First-principles data

4H-silicon carbide, Au(Si), 4H structure, hexagonal Si lattice site, charge-neutral, spin moment 3 μB, orientation-averaged
functional: HSE06 (partly with r2SCAN force constants) + T-matrix and Boltzmann transport
remark: the same calculation in r2SCAN missed its lab check; leaves out scattering by the defect's spin or reorientation; from a small supercell, whose images affect the defect strongly
threshold defect concentration (lowering the lattice thermal conductivity at 300 K by 10%): 1.7e+18 cm⁻³
threshold defect concentration (lowering the lattice thermal conductivity at 300 K by 50%): 3.2e+19 cm⁻³

monoclinic hafnia, F(O), 3-fold O site, q = +1, no phonon-carrier scattering, isotropic average
functional: PBEsol (partly with r2SCAN force constants) + T-matrix and Boltzmann transport
remark: the same calculation in r2SCAN missed its lab check on dopants that give free carriers; the defect's scattering is probably a little low; the host's anharmonic force constants fit less well than usual
threshold defect concentration (lowering the lattice thermal conductivity at 300 K by 10%): 3e+20 cm⁻³

wurtzite zinc oxide (space group P63mc), Cd(Zn), charge state 0, orientational average
functional: PBEsol (partly with r2SCAN force constants) + T-matrix and Boltzmann transport
remark: the same calculation in r2SCAN missed its lab check
threshold defect concentration (lowering the lattice thermal conductivity at 300 K by 10%): 1.7e+19 cm⁻³
threshold defect concentration (lowering the lattice thermal conductivity at 300 K by 50%): 4.1e+20 cm⁻³

diamond (carbon), F(C), charge state -1, 2 unpaired electrons, free-carrier scattering neglected
functional: PBEsol (partly with r2SCAN force constants) + T-matrix and Boltzmann transport
remark: the same calculation in r2SCAN missed its lab check on dopants that give free carriers; leaves out scattering by the defect's spin or reorientation; from a small supercell, whose images affect the defect strongly
threshold defect concentration (lowering the lattice thermal conductivity at 300 K by 10%): 1.7e+18 cm⁻³
threshold defect concentration (lowering the lattice thermal conductivity at 300 K by 50%): 2.4e+19 cm⁻³

zinc-blende gallium phosphide (space group F-43m), H(P), q = +2, H relaxed off-site, no electron–phonon scattering
functional: PBEsol (partly with r2SCAN force constants) + T-matrix and Boltzmann transport
remark: the same calculation in r2SCAN missed its lab check on dopants that give free carriers; the defect's scattering is probably a little low; rough, as an atom is too loosely held to be harmonic
threshold defect concentration (lowering the lattice thermal conductivity at 300 K by 10%): 4e+17 cm⁻³
threshold defect concentration (lowering the lattice thermal conductivity at 300 K by 50%): 8.7e+18 cm⁻³

cubic boron arsenide, H(i), electrically neutral, paramagnetic with 1 unpaired e⁻
functional: HSE06 (partly with r2SCAN force constants) + T-matrix and Boltzmann transport
remark: the same calculation in r2SCAN missed its lab check; leaves out scattering by the defect's spin or reorientation; from a small supercell, whose images affect the defect strongly; rough, as an atom is too loosely held to be harmonic
threshold defect concentration (lowering the lattice thermal conductivity at 300 K by 10%): 6.6e+17 cm⁻³
threshold defect concentration (lowering the lattice thermal conductivity at 300 K by 50%): 7.4e+18 cm⁻³

ZnInGaO4 (indium gallium zinc oxide) (space group R3m), W(Zn), ordered structure, charge state +4, phonon-carrier scattering neglected, directionally averaged
functional: HSE06 (partly with r2SCAN force constants) + T-matrix and Boltzmann transport
remark: the same calculation in r2SCAN missed its lab check on dopants that give free carriers; the defect's scattering is probably a little low; the real, disordered material conducts heat much less well
threshold defect concentration (lowering the lattice thermal conductivity at 300 K by 10%): 9.9e+18 cm⁻³
threshold defect concentration (lowering the lattice thermal conductivity at 300 K by 50%): 2e+20 cm⁻³

zinc-blende indium arsenide, F(As), q = +2, F relaxed off-site, no electron–phonon scattering
functional: PBEsol (partly with r2SCAN force constants) + T-matrix and Boltzmann transport
remark: the same calculation in r2SCAN missed its lab check on dopants that give free carriers; the defect's scattering is probably a little low; the host's gap nearly or wholly closes in this functional; rough, as a distortion around the defect is nearly unstable
threshold defect concentration (lowering the lattice thermal conductivity at 300 K by 10%): 1.7e+18 cm⁻³
threshold defect concentration (lowering the lattice thermal conductivity at 300 K by 50%): 3.3e+19 cm⁻³

wurtzite GaN (space group P63mc), Zn on Ga's site, charge -1, no free-carrier scattering, averaged over directions
functional: r2SCAN + T-matrix and Boltzmann transport
remark: this method missed its lab check on dopants that give free carriers; the defect's scattering is probably a little low
threshold defect concentration (lowering the lattice thermal conductivity at 300 K by 10%): 3.3e+19 cm⁻³
threshold defect concentration (lowering the lattice thermal conductivity at 300 K by 50%): 6.4e+20 cm⁻³

MgO (magnesium oxide) (space group Fm-3m), Bi(Mg), defects of charge +1, ignoring scattering from mobile carriers
functional: HSE06 (partly with r2SCAN force constants) + T-matrix and Boltzmann transport
remark: the same calculation in r2SCAN missed its lab check on dopants that give free carriers; the defect's scattering is probably a little low
threshold defect concentration (lowering the lattice thermal conductivity at 300 K by 10%): 1.1e+19 cm⁻³
threshold defect concentration (lowering the lattice thermal conductivity at 300 K by 50%): 1.7e+20 cm⁻³

monoclinic gallium(III) oxide, C(O), three-coordinate oxygen site (two Ga_tet neighbors), defect charge +4, relaxed to C_i–vacancy-like geometry, electron–phonon scattering not included, isotropic average
functional: r2SCAN + T-matrix and Boltzmann transport
remark: this method missed its lab check on dopants that give free carriers; the defect's scattering is probably a little low; rough, as a distortion around the defect is nearly unstable
threshold defect concentration (lowering the lattice thermal conductivity at 300 K by 10%): 7.2e+18 cm⁻³
threshold defect concentration (lowering the lattice thermal conductivity at 300 K by 50%): 1.1e+20 cm⁻³

diamond-cubic germanium (space group Fd-3m), Mg(Ge), defects of charge -2, ignoring scattering from mobile carriers
functional: PBEsol (partly with r2SCAN force constants) + T-matrix and Boltzmann transport
remark: the same calculation in r2SCAN missed its lab check on dopants that give free carriers; the host's gap nearly or wholly closes in this functional; sensitive to a small gap between the defect's levels
threshold defect concentration (lowering the lattice thermal conductivity at 300 K by 10%): 6.6e+18 cm⁻³
threshold defect concentration (lowering the lattice thermal conductivity at 300 K by 50%): 1.5e+20 cm⁻³

zinc-blende BP (space group F-43m), interstitial N, charge +1, no free-carrier scattering
functional: PBEsol (partly with r2SCAN force constants) + T-matrix and Boltzmann transport
remark: the same calculation in r2SCAN missed its lab check on dopants that give free carriers; from a small supercell, whose images affect the defect strongly
threshold defect concentration (lowering the lattice thermal conductivity at 300 K by 10%): 2e+18 cm⁻³
threshold defect concentration (lowering the lattice thermal conductivity at 300 K by 50%): 3.8e+19 cm⁻³

w-aluminum nitride, H(N), q = +2, without phonon-carrier scattering, orientational average
functional: r2SCAN + T-matrix and Boltzmann transport
remark: this method missed its lab check on dopants that give free carriers; the defect's scattering is probably a little low
threshold defect concentration (lowering the lattice thermal conductivity at 300 K by 10%): 5.6e+18 cm⁻³
threshold defect concentration (lowering the lattice thermal conductivity at 300 K by 50%): 8.8e+19 cm⁻³

β-silicon nitride, Hf(Si), charge state 0, orientational average
functional: r2SCAN + T-matrix and Boltzmann transport
remark: this method missed its lab check; this method makes the pure crystal's conductivity far too high; a defect's relative effect may be much too large
threshold defect concentration (lowering the lattice thermal conductivity at 300 K by 10%): 1.3e+18 cm⁻³
threshold defect concentration (lowering the lattice thermal conductivity at 300 K by 50%): 2.5e+19 cm⁻³

bixbyite In2O3 (space group Ia-3), N on O's site, neutral, 1 unpaired electron
functional: r2SCAN + T-matrix and Boltzmann transport
remark: this method missed its lab check; leaves out scattering by the defect's spin or reorientation
threshold defect concentration (lowering the lattice thermal conductivity at 300 K by 10%): 1.9e+20 cm⁻³